First-principles data

* EtOH adsorbed on InP(100)-(2×2), ending in P dimers with one H each, coverage 0.72 per nm², intact: RPBE-D3//r²SCAN+rVV10 (remark: not checked against measurements) adsorption energy (negative if bound) -0.49 eV
* reactant complex of the gas-phase ligand exchange Nb((CH3)3CN)(N(CH3)2)3 + BCl3 → Nb((CH3)3CN)(N(CH3)2)2Cl + BCl2N(CH3)2, singlet: ωB97X-D3(BJ) B-N distance (bond that the reaction forms) 1.55 Å, B-N Mayer bond order (bond that the reaction forms) 0.89